Relaxed structures from a DFT study of a C dangling bond (backed by three Si) near the interface of SiO2 on the polar faces of 4H-SiC (model 3)

They can include metastable forms and reference structures, such as a clean host or a free molecule. Learned potentials proposed many of the starting structures, and made any amorphous part.

A reaction's end (C91H9O62Si119, net moment 1 μB), relaxed in HSE06:
281
Lattice="11.0972 0 0 -0.4268 11.089 0 -0.2774 0.1456 26.3739" pbc="T T T"
C 4.11 4.496 0.616
C 3.263 7.485 0.594
C 8.022 0.791 0.686
C 5.019 1.527 0.712
C 10.119 3.014 0.742
C 7.125 3.767 0.688
C 5.496 9.648 0.693
C 0.027 0.056 0.762
C 1.946 2.183 0.756
C 1.144 5.222 0.756
C 9.286 5.97 0.801
C 6.302 6.711 0.774
C 0.323 8.175 0.801
C 8.501 8.982 0.824
C 2.401 10.414 0.84
Si 3.703 2.752 1.246
Si 9.762 1.266 1.288
Si 6.727 2.03 1.32
Si 0.717 3.498 1.348
Si 8.839 4.245 1.332
Si 5.838 4.983 1.314
Si 2.855 5.741 1.274
Si 5 7.942 1.311
Si 4.176 10.887 1.293
Si -0.115 6.458 1.377
Si 8.018 7.207 1.358
Si 2.019 8.66 1.38
Si 10.219 9.447 1.418
Si 7.165 10.184 1.379
Si 1.615 0.545 1.631
C 9.721 1.276 3.209
C 6.719 2.022 3.207
C 3.713 2.761 3.172
C 0.739 3.499 3.238
C 8.846 4.238 3.223
C 5.85 4.98 3.202
C 2.876 5.731 3.184
C 8.008 7.217 3.24
C 5 7.942 3.205
C 7.157 10.163 3.248
C 4.159 10.889 3.205
C -0.106 6.46 3.259
C 2.032 8.667 3.266
C 10.168 9.426 3.292
C 1.606 0.544 3.42
Si 8.431 2.51 3.842
Si 5.428 3.256 3.824
Si 2.451 4.002 3.833
Si 7.568 5.475 3.843
Si 4.575 6.216 3.836
Si 6.292 0.298 3.852
Si 3.336 1.049 3.891
Si 0.303 1.794 3.913
Si 10.557 4.737 3.866
Si 1.603 6.944 3.875
Si 9.718 7.696 3.885
Si 6.714 8.432 3.854
Si 3.734 9.169 3.866
Si 8.871 10.653 3.879
Si 0.76 9.886 3.95
C 6.295 0.293 5.744
C 8.431 2.511 5.738
C 5.436 3.255 5.722
C 2.457 4 5.735
C 7.572 5.475 5.736
C 4.581 6.216 5.731
C 6.715 8.427 5.745
C 3.324 1.045 5.775
C 0.315 1.788 5.79
C 10.567 4.739 5.757
C 1.606 6.951 5.766
C 9.714 7.695 5.773
C 3.734 9.173 5.759
C 0.756 9.9 5.822
C 8.863 10.647 5.768
Si 5.86 4.983 6.35
Si 1.606 0.553 6.407
Si 9.708 1.284 6.385
Si 6.718 2.022 6.351
Si 3.736 2.774 6.37
Si 0.753 3.514 6.387
Si 8.858 4.243 6.358
Si 2.882 5.721 6.376
Si -0.1 6.465 6.39
Si 8.002 7.2 6.369
Si 5.008 7.936 6.372
Si 2.036 8.669 6.412
Si 10.138 9.415 6.415
Si 7.151 10.148 6.372
Si 4.166 10.893 6.385
C 6.717 2.017 8.231
C 3.73 2.772 8.25
C 8.869 4.247 8.237
C 5.859 4.984 8.234
C 1.602 0.553 8.298
C 9.713 1.279 8.258
C 0.759 3.513 8.274
C 2.879 5.723 8.265
C -0.093 6.475 8.278
C 8.011 7.202 8.25
C 5.006 7.932 8.259
C 2.032 8.674 8.299
C 10.142 9.419 8.303
C 7.153 10.139 8.257
C 4.159 10.89 8.264
Si 7.153 3.752 8.832
Si 10.986 0.057 8.93
Si 8.005 0.781 8.86
Si 5 1.536 8.87
Si 2.038 2.282 8.918
Si 10.144 3.002 8.873
Si 4.149 4.488 8.886
Si 1.177 5.239 8.911
Si 9.297 5.979 8.878
Si 6.305 6.711 8.865
Si 3.303 7.437 8.921
Si 0.326 8.195 8.945
Si 8.44 8.914 8.919
Si 5.441 9.656 8.883
Si 2.455 10.401 8.916
C 8 0.768 10.729
C 10.146 2.991 10.749
C 7.159 3.754 10.693
C 6.315 6.715 10.74
C 10.98 0.065 10.839
C 4.99 1.534 10.751
C 2.042 2.289 10.824
C 4.142 4.489 10.776
C 1.173 5.242 10.808
C 9.316 5.983 10.76
C 3.295 7.433 10.828
C 8.453 8.904 10.83
C 5.44 9.649 10.766
C 2.452 10.407 10.809
C 0.334 8.211 10.863
Si 6.719 2.021 11.274
Si 8.878 4.247 11.302
Si 5.871 4.985 11.296
Si 1.604 0.56 11.435
Si 9.663 1.293 11.423
Si 0.736 3.517 11.406
Si 8.021 7.157 11.43
Si 5.021 7.918 11.384
Si 7.152 10.137 11.381
Si 4.169 10.891 11.387
Si 3.759 2.779 11.464
Si 2.869 5.702 11.47
Si -0.089 6.479 11.458
Si 2.048 8.698 11.488
Si 10.147 9.438 11.511
C 6.714 1.999 13.081
C 8.907 4.258 13.122
C 5.855 4.99 13.109
C 1.605 0.595 13.316
C 9.608 1.306 13.347
C 0.707 3.524 13.285
C 5.027 7.883 13.255
C 7.14 10.112 13.253
C 4.191 10.887 13.27
C 3.795 2.786 13.441
C 2.863 5.679 13.426
C -0.063 6.493 13.375
C 8.027 7.108 13.353
C 2.082 8.728 13.422
C 10.155 9.465 13.47
Si 6.326 0.337 13.764
Si 0.237 1.802 13.833
Si 8.28 2.66 13.845
Si 6.741 8.353 13.831
Si 3.36 1.029 13.911
Si 5.649 3.305 13.874
Si 10.512 4.767 13.881
Si 7.534 5.267 13.865
Si 4.632 6.141 13.851
Si 2.387 3.917 14.03
Si 1.65 7.001 14.023
Si 9.713 7.688 14.004
Si 3.858 9.164 13.955
Si 8.777 10.665 13.988
Si 0.808 10 14.061
C 7.161 3.734 15.087
O 6.457 0.561 15.379
O 0.088 1.875 15.444
O 3.423 0.848 15.533
O 10.209 4.841 15.512
O 4.857 5.935 15.461
H 9.695 7.657 15.486
O 6.711 8.25 15.454
O 4.235 9.14 15.584
O 8.46 10.677 15.622
O 2.048 3.639 15.661
O 1.771 7.2 15.658
O 1.018 10.252 15.706
H 7.164 3.728 16.171
Si 7.114 11.099 16.441
Si 1.012 2.654 16.506
Si 5.557 8.739 16.477
Si 2.399 0.176 16.587
Si 10.52 4.893 17.096
Si 4.715 6.042 17.056
Si 1.87 6.763 17.21
O 1.702 1.455 17.323
O 6.304 9.945 17.261
O 7.919 1.187 17.46
O 0.007 3.438 17.5
O 0.599 5.878 17.492
O 3.181 5.88 17.472
O 5.223 7.524 17.487
O 5.505 4.85 17.782
O 2.723 10.547 17.809
O 9.341 5.501 18.03
O 1.838 7.867 18.388
Si 7.615 1.661 18.951
O 7.045 3.17 18.986
Si 5.739 4.098 19.19
Si 9.646 6.281 19.447
O 10.541 7.649 19.432
Si 2.598 10.538 19.423
O 4.484 3.179 19.636
O 6.543 0.682 19.682
Si 0.945 8.216 19.705
O 9.007 1.599 19.775
O 1.183 9.825 19.84
O 3.852 9.625 19.916
O 8.198 6.706 20.001
O 3.078 0.944 20.059
O 6.015 5.223 20.311
O 10.418 5.188 20.373
O 5.898 7.874 20.498
Si 3.859 2.182 20.761
Si 6.793 6.559 20.77
Si 4.802 8.941 21.03
O 1.435 7.596 21.128
Si 6.294 0.607 21.292
Si 9.068 1.682 21.381
O 5.037 1.539 21.668
O 5.609 10.164 21.739
O 2.935 3.045 21.759
O 9.459 3.169 21.816
Si 10.371 4.493 21.827
O 10.117 0.639 22.015
O 7.611 1.254 21.971
O 3.854 8.134 22.047
O 2.845 5.69 22.098
O 7.122 6.373 22.348
Si 2.518 7.267 22.286
O 0.719 4.166 22.436
Si 2.318 4.255 22.626
O 9.64 5.528 22.806
H -0.282 8.366 22.839
O 8.697 9.657 23.284
Si 8.248 5.988 23.429
Si 9.483 11.063 23.464
O 2.05 7.587 23.842
O -0.146 11.033 24.136
O 2.709 4.191 24.212
O 8.649 7.279 24.295
Si 8.041 8.738 24.44
O 9.018 0.842 24.483
O 7.742 4.92 24.501
O 5.268 4.121 24.628
O 6.439 8.617 24.553
O 7.132 2.432 24.683
O 3.956 9.114 24.704
O 5.955 11.103 24.689
O 4.084 6.401 24.781
Si 3.911 4.82 25.123
Si 3.174 7.728 25.056
Si 7.583 0.996 25.209
Si 6.748 3.879 25.21
Si 5.377 9.678 25.215
Si 0.809 0.398 25.582
O 1.353 1.968 25.73
O 8.536 9.414 25.813
O 1.732 10.558 25.808
H 4.749 1.656 25.988
H 9.877 3.181 26.019
H 0.812 5.359 26.032
H 9.039 6.135 26.086
H 6.043 6.858 26.054
H 0.043 8.333 26.079
